Within DFT-r2SCAN, the C54 TiSi2(001)/N-terminated TiN(111) coincidence interface containing interstitial O (most stable interstitial site, one solute atom per 1.38 nm², matched at 7:19 surface cells, rotated by 4.2°, TiN strained by -3.1% and -3.6%, with a the shortest axis and c the longest) (remark: not checked against measurements; an idealized interface, with no sites tried inside the TiN) is found to have a segregation energy relative to an interstitial site in bulk TiSi2 (negative = favourable) of -2.60 eV.